Within RPBE//r2SCAN+rVV10, the reaction Si-H* + SiMe3Cl → Si-Cl* + SiHMe3 (ligand's swap with surface hydrogen) on H-saturated Si(100)-(2×1) dimer surface, one H per dimer atom (cell cross-section 1.18 nm² parallel to the surface) (remark: not checked against measurements; the saddle covers only part of the step) is found to have a ΔE‡ (from the adsorbed state) of 2.07 eV, a ΔE‡ measured from the infinitely separated reactants of 2.36 eV, a reverse activation barrier measured from the adsorbed final state of 1.91 eV and an overall kinetic barrier for reaction and desorption (largest cumulative climb between any state and a later one) of 2.36 eV.
Within r2SCAN ΔSCF, a substitutional arsenic impurity at the gallium site in zinc-blende gallium(III) phosphide [F-43m, No. 216] (charge 0, atom: Ga with 4 P at 2.36 Å, 3.9 Å from the defect) (remark: such values missed their lab check, which had only other elements) is found to have a ΔE<sub>B</sub>(Ga 2p) relative to the perfect crystal of 0.04 eV, an initial-state term of ΔE<sub>B</sub>(Ga 2p) (defective minus perfect crystal) of 0.06 eV and a final-state term of the Ga 2p CLS (referenced to the defect-free bulk) of -0.02 eV.
A Cl atom (bonded to Zr, and to Rh of the surface; one of 4 alike) of intact adsorbed ZrCl4 on bare Rh(111) (coverage 1.01 per nm²) was studied in r2SCAN+rVV10, where its bond length d(Cl-Zr) equals 2.54 angstrom, its Cl–Rh(surf) bond length equals 2.41 angstrom and its height above the topmost non-hydrogen atom of the adsorbate-free surface equals 2.5 angstrom.
A surface Al atom (bonded to 6 Ru and 3 Al, and to F of the adsorbate; level with the adsorbate-free surface's top heavy atom; one of 3 alike) beside reacted SF4 (split into FS (on Ru), F (on Al) and 2 × F (on Al and Ru)) on clean RuAl(110) surface (surface concentration Γ = 1.00 nm⁻²) was studied in r2SCAN on r2SCAN+rVV10 geometries (remark: other products may be lower), where its ground-state Bader charge of Al equals 2.12 e, its Bader charge of Al with the core hole (hole charge included) equals 1.04 e and its difference between the highest and lowest initial-state Al 2p3/2 shifts of like atoms equals 0.33 eV.
The reaction H* + Br* → HBr(g) (recombinative desorption) at the two atoms of one dimer (Si-H and Ge-Br) on otherwise H-covered Si(001)-2×1 (2.36 nm² cell) was studied in ωB97M-V//r2SCAN+rVV10 with a CCSD(T) cluster correction (remark: r2SCAN+rVV10 missed its lab check on barriers; the saddle may be that of another motion), where its activation energy equals 2.51 eV, its reverse activation barrier measured from the adsorbed final state equals 0.00 eV and its overall kinetic barrier for reaction and desorption (largest cumulative climb between any state and a later one) equals 2.71 eV.
Within HSE06 ΔSCF on r2SCAN+rVV10 geometries, a C atom (in C6H19HfN4; bonded to 3 H and C; one of 2 alike) of the adsorbed product of the step N-Hf(NEtMe)3* + N2H4 → N-Hf(NEtMe)2(NHNH2)* + HNEtMe (earlier: Hf(NEtMe)4 binds at N-H and loses NEtMe as HNEtMe) on β-Si3N4(0001) with 6.0 NH2 and 6.0 NH per nm² (coverage 0.67 per nm²) (remark: not checked against measurements; the product may have lower forms) is found to have a C 1s binding energy shift relative to C bonded to 3 H and one C in gas-phase Hf(NEtMe)4 of -1.50 eV.
Within rev-vdW-DF2, the decomposition of chemisorbed or physisorbed SiCl<sub>3</sub>N(CH<sub>3</sub>)<sub>2</sub> to surface-bound SiCl<sub>2</sub>N(CH<sub>3</sub>)<sub>2</sub> and Cl on Co/Si-terminated CoSi<sub>2</sub>(110) is found to have a Si-Cl bond length in the transition state (breaking bond) of 2.21 angstrom, a magnitude of the imaginary vibrational wavenumber at the saddle point, slab kept rigid of 63 1/cm, a Bader charge on the adsorbate in the transition state (net) of -0.19 e and a zero-point energy correction to the forward activation energy of 0.01 eV.
Within r2SCAN+rVV10, the reaction Zn(OCH3)* + F* + CH3OH(g) → Zn(OCH3)2* + HF(g) at a top Zn atom (originally bonded to 5 F) on ZnF<sub>2</sub>(110) (simulation cell with a 1.65 nm² cross-section parallel to the surface) (remark: not checked against measurements) is found to have a reaction energy of ligand uptake of 0.15 eV.
Within HSE06 on r2SCAN geometries, an O atom (bonded to 3 Ga; 3.62 Å from the defect) at an O vacancy holding one H (charge -1; as H on metal; the missing O was bonded to 3 Ga; nearest metals Ga at 1.1 Å, Ga at 1.6 Å, Ga at 2.5 Å, Ga at 3.1 Å and Ga at 3.4 Å) in non-crystalline Ga<sub>2</sub>O<sub>3</sub> (remark: such values missed their lab check; a learned potential made the glass; metals trap two of the electrons, and in HSE06 such forms are almost never as stable as charge +1) is found to have an oxygen-17 quadrupolar coupling C_Q of 6.15 MHz.
Within scalar-relativistic r2SCAN, an isolated pair of neutral Al and Ca atoms (lowest electronic state found, spin-unrestricted) is found to have a ⟨S²⟩ at 0.45 Å of 0.75, a ⟨S²⟩ at 0.5 Å of 0.75, a ⟨S²⟩ at 0.6 Å of 0.75, a ⟨S²⟩ at 0.7 Å of 0.75, a ⟨S²⟩ at 0.8 Å of 0.75 and a ⟨S²⟩ at 0.9 Å of 3.80.
Within rev-vdW-DF2, P in place of one Si atom 5.4 Å below the Si-terminated C49-TiSi2(021) surface (axes a < c < b) (remark: this method missed its lab check on pure metals; the real surface would probably be partly covered by its own adatoms) is found to have a substitution energy of P for Si (P referenced to gas-phase PH<sub>3</sub> minus 3/2 H<sub>2</sub>, Si to solid Si) of -0.62 eV.
Within rev-vdW-DF2, c-[C(C(C)(CH<sub>3</sub>))CHCHC(CH<sub>2</sub>)CHCH]* → c-[C(C(C)(CH<sub>2</sub>))CHCHC(CH<sub>2</sub>)CHCH]* + H* on Ru(0001) (remark: this method missed its lab check) is found to have a transition-state energy relative to the adsorbed reactant of 0.77 eV.